Simulation summary

Crystal & Symmetry & Case & Functional & Remark & Result \\
\hline
diamond cubic silicon & Fd$\bar{3}$m, no. 227 & Si-vacancy-assisted migration of Si-site Al, path: the lowest for long-range travel, charge 0 & r²SCAN & - & migration barrier 1.55 eV \\
tetragonal titanium trialuminide & I4/mmm, no. 139 & Pd diffusion by exchange with a vacancy, on the Al sublattice, in a pair with one Al vacancy & RPBE on r2SCAN geometries & not checked against measurements; activation energies built on it missed their lab check & migration barrier within the (001) plane 1.28 eV; upper limit on the migration energy for diffusion in all three dimensions 1.42 eV; highest saddle-point energy for solute jumps, relative to the most stable solute–vacancy pair 1.28 eV \\